Calculated properties

250 nm Ga21In15N36 layer (doping level 3E16/cm³) containing Ca impurities by HSE06 with charge correction, band edges from PBE+U corrected to HSE06 -> E_t − E_v 0.4775 eV